{"compound": "gas-phase reaction Hf(MeCp)2(CH3)2 + SiH3NHSiH3 → Hf(N(SiH3)2)(MeCp)(CH3)2 + MeCpH", "system": "second reactant: a molecular model of an imide bridge; surface modeled: silicon nitride; MeCpH: 1-methylcyclopentadiene", "method": "ωB97M-V//ωB97X-D3(BJ)", "remark": "not checked against measurements", "reaction enthalpy ΔH_r (298 K) [kJ/mol]": 64.2, "reaction free energy ΔG at 100 °C and 1 bar [kJ/mol]": 52.4, "reaction free energy ΔG at 200 °C and 1 bar [kJ/mol]": 49.6, "reaction free energy ΔG at 300 °C and 1 bar [kJ/mol]": 46.9, "reaction free energy ΔG at 400 °C and 1 bar [kJ/mol]": 44.3}
{"compound": "H-adsorbed Rh(111) (θ = 8.0 H/nm², initially adsorbate-free surface)", "system": "0.75 nm² cell", "method": "r²SCAN+rVV10", "remark": "from a provisional projection; its electronic state is in doubt; r2SCAN+rVV10's magnetism here may be an artefact", "initial-state average ICOHP of the back bonds to Rh left unbroken, for surface Rh that gains 1 added H neighbours [eV]": -1.27, "post-modification mean ICOHP of surviving Rh-Rh back bonds at surface Rh bonded to 1 added H [eV]": -1.21}
{"compound": "reaction Ti(N(CH3)2)2Cl* → Ti(N(CH3)2)2* + Cl* on Si-terminated C54-TiSi2(111)", "method": "r²SCAN+rVV10//rev-vdW-DF2", "remark": "the same calculation in rev-vdW-DF2 missed its lab check", "reaction barrier measured from the adsorbed reactant [eV]": 0.70}
{"compound": "gas-phase dissociative ionization e⁻ + TaF5(NCMe) → TaF4(NCMe) + F⁺ + 2 e⁻", "system": "NCMe: acetonitrile", "method": "PBE0-D3(BJ)//ωB97X-D3(BJ)", "remark": "not checked against measurements", "thermochemical threshold at 0 K [eV]": 23.50}
{"compound": "zinc- and hafnium-codoped wurtzite AlN, with 16.7% and 16.7% of cation sites occupied, respectively", "system": "(0001) film at -2% biaxial strain, one quasi-random Al32Zn8Hf8N48 cell, single domain", "method": "r²SCAN+rVV10", "remark": "not checked against measurements", "C11 [GPa]": 341, "C12 [GPa]": 161, "C13 [GPa]": 128, "C33 [GPa]": 313, "C44 [GPa]": 84}
{"compound": "reaction [Co(H₂O)₆]²⁺ + CH₃S⁻ ⇌ [Co(CH₃S)(H₂O)₅]⁺ + H₂O in aqueous solution", "system": "ligand, in any protonation state: methanethiolate", "method": "ωB97M-V/C-PCM//B3LYP-D4 with no outer waters", "remark": "the same calculation in ωB97M-V/SMD missed its lab check", "lg K for complex formation at 25 °C": 12.6}
{"compound": "clean cobalt (0001) surface", "system": "reaction MoCl5 → MoCl4* + Cl* at a full inhibitor layer of 3-hexyne (bound by hexyne → C6H9* + ½ H2; 3.4 per nm²), less one molecule per cell,, 1.47 nm² cell, gas at 10 Pa", "method": "transition-state theory on optB88-vdW//r²SCAN+rVV10", "remark": "not checked against measurements; its electronic state is in doubt; no saddle was found; the product can fall back, so it assumes a further step that takes 1 s; the products lie above the transition state; with estimated vibrations", "log10(r_net / s⁻¹) per site at 250 °C, competing reactions neglected": -0.1, "log10(r_net / s⁻¹) per site at 400 °C, competing reactions neglected": -0.1, "log10(r_net / s⁻¹) per site at 550 °C, competing reactions neglected": -0.3}
{"compound": "bare wurtzite ZnO(10-10)", "system": "ordered monolayer of the thiol C18H38S (R-SH → RS* + H*, R = octadecyl, H* on a surface anion), 4.47 molecules per nm², 3 per cell", "method": "r²SCAN+rVV10 on rev-vdW-DF2 geometries", "remark": "not checked against measurements", "grafting energy per molecule from the vapour onto the ungrafted surface (favourable when negative) [eV]": -3.35}
{"compound": "bare (110) face of RuAl", "system": "O atom (bonded to 2 H, and to Ru of the surface) of intact adsorbed H2O, coverage 1.00 per nm²", "method": "PBEsol ΔSCF on r²SCAN+rVV10 geometries", "remark": "its lab check passed, but had no case like this", "O 1s binding energy (referenced to the Fermi level, calibrated to one measured line) [eV]": 533.46}
{"compound": "AlN(10-10), with one NH2 on each top Al and one H on each top N", "system": "reaction N-AlMe(OiPr)* + H → N-AlMe(OCMe2)* + H2 (hydrogen abstraction by a radical; following N-H* + AlMe2(OiPr) → N-AlMe(OiPr)* + CH4; the grafted Al is bonded to one N and one NH2 of the surface), 0.93 nm² cell", "method": "RPBE//r²SCAN+rVV10", "remark": "not checked against measurements", "energy of the separated products relative to the separated reactants [eV]": -0.68, "E_rxn with the gaseous product still adsorbed, relative to the separated reactants [eV]": -0.65, "energy required to desorb the gaseous product [eV]": -0.03}
{"compound": "one Zr adatom on free-standing monolayer h-BN with a four-atom hole (one N and its three neighbours) whose 6 rim atoms are replaced by O", "system": "where it lands, in a periodic sheet of 68 atoms", "method": "HSE06+rVV10 on r²SCAN+rVV10 geometries", "HOMO energy relative to the vacuum level on the atom's side [eV]": -2.00, "lowest unoccupied molecular orbital (LUMO) energy with respect to the vacuum on the atom's side of the sheet [eV]": -1.55}
{"compound": "Si-I", "system": "substitutional C impurity adjacent to C in an interstitial position, charge 0, spin 1, about D2d symmetry, nucleus: Si with 4 Si at 2.34 to 2.36 Å, 3.95 Å from the atom with the most spin, mean of 4 alike", "method": "PBEsol on HSE06 geometries", "remark": "the isotropic part lacks core polarization", "²⁹Si isotropic hyperfine coupling constant [MHz]": 0.12, "A_dip(²⁹Si) (A∥ = A_iso + 2A_dip) [MHz]": -0.14}
{"compound": "gas-phase dissociative ionization e⁻ + SiHEt2 → SiEt2 + H⁺ + 2 e⁻", "method": "CCSD(T)//ωB97X-D3(BJ)", "remark": "not checked against measurements", "thermochemical threshold at 0 K [eV]": 16.38}
{"compound": "a-Al₂O₃ with a surface OH coverage of 7.2 per nm²", "system": "reaction AsH3 → AsH2* + H* (with the H going to the surface's O), 1.11 nm² cell, gas at 10 Pa", "method": "transition-state theory on rev-vdW-DF2//r²SCAN+rVV10", "remark": "this method missed its lab check on sticking probabilities; a lower path may exist; one patch of a glass that a learned potential made; the product can fall back, so it assumes a further step that takes 1 s; the slab has a lower form", "log10(r_net / s⁻¹) per site at 150 °C, competing reactions neglected": -13.4, "log10(r_net / s⁻¹) per site at 250 °C, competing reactions neglected": -13.0, "log10(r_net / s⁻¹) per site at 350 °C, competing reactions neglected": -12.7, "log10(r_net / s⁻¹) per site at 450 °C, competing reactions neglected": -12.4}
{"compound": "initially bare Si0.5Ge0.5(100), with buckled dimers (p(2×2)), after adsorbing 3.3 F per nm²", "system": "removal of one surface atom as SiF(g), 1.23 nm² cell", "method": "RPBE//r²SCAN+rVV10", "remark": "not checked against measurements; an upper bound; one random arrangement of the alloy", "E_removal (easiest site found, any ligands from the surface) [eV]": 3.74}
{"compound": "an isolated pair of neutral Ta and W atoms", "system": "lowest electronic state found, classical scattering by the repulsive part of the potential, Ta striking W at rest, by laboratory energy", "method": "scalar-relativistic r²SCAN", "remark": "not checked against measurements", "nuclear stopping cross-section ε_n at an incident energy of 198 eV [eV Å²]": 487, "nuclear stopping cross-section ε_n at an incident energy of 595 eV [eV Å²]": 1010, "nuclear stopping cross-section ε_n at an incident energy of 1984 eV [eV Å²]": 2080, "nuclear stopping cross-section ε_n at an incident energy of 5953 eV [eV Å²]": 3730}